Calculated properties

Ga4PAs2Sb (Amm2), neutral vacancy on the Ga sublattice (next to 2 As and 2 Sb), 32-atom cell, chemical potentials of the pure elements by r2SCAN-L (remark: doubtful: it includes the strain energy of another functional's geometry) => E_f 1.85 eV
MgSn3Zn2O6 (Cm), neutral Zn vacancy (site 2 of 2), 24-atom cell, from the pure elements by HSE06+D3(BJ) (remark: doubtful: it includes the strain energy of another functional's geometry) => E_f 5.16 eV
GaFe7 (I4/mmm), neutral vacancy on the Fe sublattice (site 3 of 3), 32-atom host supercell, Ga-rich regime by PET-OMat-S (machine-learned potential) => E_f 1.46 eV
HfNbTi3C5 (I4mm), (110) surface, 4.4 Å film by DFT-HSE06 (remark: doubtful: it includes the strain energy of another functional's geometry) => surface energy σ 1.88 J/m^2